Calculated properties

compound, space group, case, method, remark, result
"single Cr adatom on suspended single-layer 1H-MoS2 containing one S vacancy in its upper face, at 2% biaxial tension", -, -, r2SCAN+rVV10, not checked against measurements; the top is a crossing of two electronic states; assumes that the spin changes freely, barrier to pass through the sheet from where it lands (from above) 3.81 eV; barrier to pass through the sheet from where it lands (from below) 2.89 eV
V_As near the Al2O3/As-terminated GaAs(001) interface, -, "9.4 Å into the GaAs from interface 1, the upper As-terminated (001) face of GaAs against Al2O3, at a site bonded to 4 Ga", HSE06 hybrid DFT, one site in one model, "net spin moment (charge state +3) 0.00 μB; shortest distance across the vacancy, Ga-Ga (charge state +3) 4.83 Å"
amorphous ZrSiO4, -, "reaction Si-O + NH3 → Si-NH2 + H-O of one molecule with one Si-O bond, at one 1.64 Å bond picked for a low transition state, with the attacked Si bonded to 4 O, and the leaving O to 1 Si and 2 Zr at angles of 100° and 137° to the bond", r2SCAN+rVV10, a learned potential made the glass, "computed gap of the cell at Γ (before the molecule comes) 4.21 eV; computed gap of the cell at Γ (with the molecule beside it, before it reacts) 4.12 eV; computed gap of the cell at Γ (at the transition state) 4.21 eV; computed gap of the cell at Γ (in the product) 4.18 eV"
amorphous SiO2 with 1.4 free OH per nm², -, "one impact of a neutral 50 eV Ar atom, incident along the normal, aimed at a point 0.1 Å from the highest Si atom, on a line that passes 1.28 Å from O at the top and 1.96 Å from H 0.1 Å above the top, slab at 0 K", RPBE on r2SCAN geometries, "not checked against measurements; the slab is thin for this impact; one trajectory, not a mean; a learned potential made the glass", "lasting energy change (of the relaxed slab and whatever left it, at rest, over the untouched slab and the free projectile) 5.06 eV"
H3PO4-mediated Si–O bond scission in aqueous SiF3-OTi(OH)3 (a molecular model of titanium silicate), -, "3 additional explicit water molecules, 1 M etchant, associative mechanism", ωB97M-V/C-PCM//B3LYP-D4, "this method missed its lab check; includes the metal's uptake of water; the metal may hold too few waters; forms with a further bridge, which can be much lower, were left out", "Gibbs energy of the reactant complex relative to the separated reactants (25 °C) -7.4 kJ/mol; Gibbs energy of the first transition state relative to the separated reactants (Si-O forms, 25 °C) 7.1 kJ/mol; Gibbs energy of the first intermediate relative to the separated reactants (adduct, 25 °C) -16.7 kJ/mol; Gibbs energy of the second transition state relative to the separated reactants (2 H transfers, 25 °C) 38.0 kJ/mol; Gibbs energy of the second intermediate relative to the separated reactants (adduct, 25 °C) 28.5 kJ/mol; Gibbs energy of the product complex relative to the separated reactants (25 °C) 16.4 kJ/mol"
extra Au atom in fluorosilicate glass (SiOF) with 7% F, -, "charge state -1, E_F at midgap, averaged over the lowest-energy site of each cell", r2SCAN meta-GGA, not checked against measurements; the glass is a bond-switching model, solution energy (against bulk Au) 3.78 eV; solution energy (against a free Au atom) 0.35 eV
"hydroxylated anatase TiO2(001), with 4.7 terminal OH per nm²", -, "reaction O-Ti(NEtMe)3* + H2O → O-Ti(NEtMe)2(OH)* + HNEtMe (co-reactant's ligand exchange; following O-H* + Ti(NEtMe)4 → O-Ti(NEtMe)3* + HNEtMe; the grafted Ti is bonded to one O of the surface), 1.28 nm² cell", RPBE//r2SCAN+rVV10, r2SCAN+rVV10 missed its lab check on barriers; a barrierless path may exist; a higher saddle may lie on the way; the saddle covers only a later part of the step; the starting surface has a lower form, "activation barrier (from the start of the path) 0.01 eV; transition-state energy (relative to the separated reactants) -0.14 eV; overall barrier (largest rise from any state to a later one, desorption included) 0.21 eV"
interstitial O near the interface of amorphous SiO2 on amorphous InGaZnO4, -, "4.7 Å into the amorphous InGaZnO4 from interface 1, bonded to 1 In + 1 O + 1 Zn at charge +2, bonded to 1 Ga + 1 In + 1 Zn at charge -2", TASK, one site in one model; shallow levels aren't counted; its depth differs with its charge, stable charge with the Fermi level at the VBM of amorphous InGaZnO4 1 e; stable charge with the Fermi level at the CBM of amorphous InGaZnO4 -2 e
zirconium oxide (ZrO2), P42/nmc, "Fe_{i} defect, optimal growth conditions for doping, Fe at 0 eV on a chemical-potential scale where the pure element is 0", r2SCAN with HSE06 band edges, a lower state may be missing; not checked against measurements, formation energy with Fermi level at valence band top (charge -1) 9.55 eV; formation energy with Fermi level at valence band top (charge -2) 14.96 eV
amorphous Ta2O5 with a surface OH density of 4.7 nm⁻², -, "C atom (in C6H15O3Ti; bonded to 3 H and C; one of 4 alike) of the adsorbed product of the step O-Ti(OiPr)3* + H2O → O-Ti(OH)(OiPr)2* + iPrOH (earlier: Ti(OiPr)4 binds at O-H and loses OiPr as iPrOH), surface coverage 0.79 nm⁻²", HSE06 ΔSCF on r2SCAN+rVV10 geometries, "its lab check passed, but had no case like this; one small patch, and a learned potential made the glass; the surface is metastable, as it has a lower form; the product may have lower forms", "core-level C 1s binding energy (from the vacuum level of the adsorbate-free surface, calibrated to one measured line) 289.17 eV"
gallium nitride (GaN), -, "Cr_{Ga} defect, charge -1, spin 2, about C3v symmetry, nucleus: Cr with 4 N at 2.02 to 2.10 Å, part of the defect and with the most spin", HSE06 hybrid DFT, "transition-metal guests' couplings missed their lab check; the orbital term is left out, and may be large", principal ⁵³Cr hyperfine value (smallest in size) 15.5 MHz; principal ⁵³Cr hyperfine value (middle in size) 15.5 MHz; principal ⁵³Cr hyperfine value (largest in size) 35.5 MHz; core-polarization part of the isotropic ⁵³Cr hyperfine coupling 49.0 MHz
(0001) face of beta-Si3N4 bearing 6.0 NH2 and 6.0 NH species per square nanometre, -, "N atom (in C2H7NSi; bonded to 2 C and Si) of the adsorbed product of the step N-SiH(NMe2)2* + H → N-SiH(NMe2)* + HNMe2 (earlier: SiH(NMe2)3 binds at N-H and loses NMe2 as HNMe2), surface coverage 0.67 nm⁻²", HSE06 ΔSCF on r2SCAN+rVV10 geometries, not checked against measurements; the product may have lower forms, core-level N 1s binding-energy shift (relative to N bonded to 2 C and Si in gaseous SiH(NMe2)3) -1.01 eV
N adatom on H-terminated Ge(110) (one H per top-layer Ge atom), -, coverage of 0.74 nm⁻², HSE06-D3//r2SCAN+rVV10, "not checked against measurements; at best metastable, as a reacted form is lower in r2SCAN+rVV10; a bond of the surface opens", adsorption energy (negative if bound) -2.83 eV; adsorption energy (against half a free N2 molecule) 2.07 eV
gaseous Nb(NH2)2Cl3, -, -, ωB97X-D3(BJ), -, dipole moment 3.88 D
C-type Sc2O3, -, "V_{Sc}–Al_{Sc} pair, C1-symmetric defect with net charge 0", r2SCAN meta-GGA, -, mean distance from Al to 2 O neighbours (for the defect's Al) 1.817 Å; bond length O-O (at the defect) 1.333 Å; net spin moment 1 μB
tetragonal (P42/nmc) Hf0.25Zr0.75O2 with Al on 12.5% of the cation sites and compensating vacancies on 3.12% of the O sites, -, "stress-free, one quasi-random Zr21Hf7Al4O62 cell", r2SCAN+rVV10, "the tetragonal cell is distorted, and is tetragonal only on average", mean Bader charge of Al 2.58 e; mean Bader charge of Zr 2.69 e; mean Bader charge of Hf 2.73 e; mean Bader charge of O -1.39 e
Ge-Ge bond oxidation by aqueous H2SO5 in wet etching of germanium (modeled as a Ge(GeH3)3-GeH3 cluster), -, "one-step oxidation mechanism, with 3 additional explicit waters, etchant as a preformed complex at 1 M", ωB97M-V/C-PCM//B3LYP-D4, "this method missed its lab check; probably too high, as this functional overestimates saddles with a long O-O bond; ωB97M-V's barriers for Ge and SiGe are far above those from measured etch rates", "Gibbs energy barrier at 25 °C (largest rise from the reactants or any minimum reached first) 157.8 kJ/mol; log10 of the Eyring rate per bond in s⁻¹ (25 °C, 1 mol/L of preassociated etchant) -14.9"
zinc-blende GaAs, F-43m, "Ga on As's site next to S on As's site, charge 0, spin 1/2, about C1 symmetry, nucleus: Ga with 4 Ga at 2.37 to 2.52 Å, part of the defect and with the most spin", r2SCAN on HSE06 geometries, sensitive to the k-mesh, net spin on the atom (in its Voronoi cell) 0.223 electrons
ferroelectric orthorhombic (Pca2_1) Hf0.5Zr0.5O2(111) sandwiched between short-circuited Pt(111) electrodes, -, "6 cation planes thick, ordered alloy, fcc Pt strained to fit the film, abrupt single-domain model, polarization counted from cubic fluorite, with 1/2 N added for each outermost cation at its top interface, at the bottom electrode", RPBE on r2SCAN+rVV10 geometries, the same calculation in r2SCAN+rVV10 missed its lab check; an electrode reconstructed; includes any change in the interface's bonding, change in the electron barrier on polarization switching (pointing away from the electrode minus toward it) -0.02 eV
monoclinic HfO2, -, "Cu_{i}–Mg_{Hf} pair, charge +2, spin 1/2, about C1 symmetry, nucleus: O with 2 Hf at 2.12 to 2.17 Å and 1 Mg at 2.15 Å, with the most spin", PBEsol on HSE06 geometries, -, isotropic ¹⁷O hyperfine coupling a -19.8 MHz; axial ¹⁷O hyperfine coupling b (A∥ = a + 2b) -77.5 MHz; quadrupole coupling eQVzz/h of ¹⁷O -8.74 MHz; net spin on the atom (in its Voronoi cell) 0.522 electrons
wurtzite GaN co-doped with Ca (12.5% of cation sites) and Sn (12.5% of cation sites), -, "stress-free, single Ga36Ca6Sn6N48 special quasirandom structure, lowest-barrier path found without constraints for polarization reversal in 48 formula units", r2SCAN meta-GGA, not checked against measurements, switching barrier 79.6 meV per formula unit
pristine Ru(0001) slab, -, "band of the antisymmetric Ru-B stretch of B bonded to three Ru (the lower in wavenumber of 2 such; one mode per cell) at the reacting site after the step BH3 → BH2* + H*, lateral cell size 1.0 nm²", r2SCAN+rVV10, such values missed their lab check in r2SCAN+rVV10; the product may have lower forms, harmonic wavenumber 397 cm-1; harmonic wavenumber with D in place of H 369 cm-1
Al4Sb3As, P-43m, "I_{Sb} defect, alloy with an ordered atomic arrangement", DD-RSH-CAM, "spin-orbit coupling matters here, and is left out", transition level above valence band (+2/0) 1.19 eV; transition level below conduction band (+2/0) 0.29 eV
a single Sn adatom on Ni(111), -, -, r2SCAN+rVV10, this method missed its lab check on barriers, hopping diffusion barrier in the easiest direction 0.071 eV
reaction MoO2(acac)2* + O* → MoO2(acac)* + CH3C(O)2CHC(CH3)O* on Mo(110) precovered with 4.6 O per nm², -, "1.75 nm² cell, acac: acetylacetonate", harmonic transition-state theory on r2SCAN+rVV10//rev-vdW-DF2, "the same calculation in rev-vdW-DF2 missed its lab check on clean surfaces' barriers; the barrier may be too high, as the path starts above the reactants' lowest state; the path may rise further; only an estimate, as no saddle converged; may be too fast, as any rise to the separated fragments isn't counted", "log10 of the forward rate constant in s⁻¹ (200 °C, per site at unit coverages) -18.5; log10 of the forward rate constant in s⁻¹ (300 °C, per site at unit coverages) -12.9; log10 of the forward rate constant in s⁻¹ (400 °C, per site at unit coverages) -9.0"
chlorine-terminated silicon (111) surface (one Cl per topmost atom) after replacing 2.6 chlorine atoms per square nanometer with fluorine, -, "recoil ejection of SiF from the surface, single 7.731 eV recoil event, entire SiF fragment knocked perpendicularly away from the surface, initially held by 3 Si–Si bonds with its Si atom 2.06 Å lower than the highest atom, lateral cell area 1.15 nm², 0 K", r2SCAN molecular dynamics, -, kinetic energy of the SiF along the normal (at 109.73 fs) 1.06 eV; kinetic energy of the SiF along the normal (at 135.88 fs) 0.90 eV
"CO-adsorbed slab of hydroxylated tetragonal SrTiO3(001), SrO-ended, with 3.3/nm² OH bridging pairs of Sr and 3.3/nm² lattice OH", -, molecularly adsorbed at 0.83 per nm², r2SCAN+rVV10, "the real surface's reconstruction is left out; the surface is metastable, as it has a lower form; a bond of the surface opens", shortest bond from adsorbate O to surface Sr 2.61 Å; shortest bond from adsorbate C to surface Sr 2.71 Å; shortest bond from adsorbate C to surface O 1.38 Å; largest change in C-O bond length on adsorption 0.125 Å
single Ag atom adsorbed on the Ir(111) surface at a biaxial tensile strain of 1.5%, -, -, transition-state theory on r2SCAN+rVV10, "not checked against measurements; the program warned about an electronic state; only a scale, as the barrier is under 3 kT", rate per path of hopping in the easiest direction (250 °C) 9.7e+10 s⁻¹; rate per path of hopping in the easiest direction (400 °C) 1.8e+11 s⁻¹
Cu(acac)2 adsorbed on Al-terminated θ-CuAl2(001) precovered with 2.7 CH3CH(CH2)CH3 per nm², -, "1.83 nm² cell, acac: acetylacetonate", r2SCAN+rVV10//rev-vdW-DF2, "the same calculation in rev-vdW-DF2 missed its lab check on clean surfaces; the surface itself rearranges; the layer rearranges into a higher form than its reference, and a lower one may exist; it may split as it lands; the search may have missed a lower arrangement of the layer; the clean surface was searched harder than the layer", change in adsorption energy from the clean surface (positive if weaker) 0.11 eV
amorphous In-Zn oxide (In:Zn = 1:3), -, "Zn atom (with a share of the trapped electrons; neighbours O at 1.90, 2.01 and 2.10 Å; nearest metal Zn at 2.49 Å; 4.36 Å from the defect) at interstitial H (charge -1; as a hydroxyl; nearest metals Zn at 2.2 Å, Zn at 2.4 Å, Zn at 2.5 Å, Zn at 2.5 Å and Zn at 2.6 Å)", HSE06 ΔSCF on r2SCAN geometries, "not checked against measurements; a learned potential made the glass; it may ionize in a larger cell; metals trap two of the electrons, and in HSE06 such forms are almost never as stable as charge +1; without the cell's charged background, about 0.2 eV higher per unit of positive charge", core-level Zn 2p binding-energy shift (relative to its element's mean in the defect-free film) -0.16 eV
an O vacancy near the interface of HfO2 on GaN(0001), -, "1.9 Å into the amorphous HfO2 from interface 2, the N face, (000-1), of GaN against HfO2, at a site bonded to 2 Hf", HSE06 hybrid DFT, one site in one model; shallow levels aren't counted; a nearby site is lower; a lower state of another sort isn't counted; includes a wider rearrangement of the stack; a lower structure may be missing, stable charge across the gap of GaN 2 e
hafnium zirconium oxide (HfZrO4), Pc, "Y_{Zr}–N_{O} pair, polar orthorhombic phase, Hf and Zr in alternate (001) planes, charge +1, spin 1/2, on the O site with 2 Hf and 1 Zr at a mean 2.11 Å, about C1 symmetry, nucleus: O with 2 Hf at 2.06 to 2.24 Å, 1 Zr at 2.15 Å and 1 Y at 2.34 Å, 2.77 Å from the atom with the most spin", DD-PBE0 on HSE06 geometries, -, isotropic ¹⁷O hyperfine coupling a -2.87 MHz; axial ¹⁷O hyperfine coupling b (A∥ = a + 2b) -2.04 MHz; quadrupole coupling eQVzz/h of ¹⁷O 1.26 MHz; net spin on the atom (in its Voronoi cell) 0.009 electrons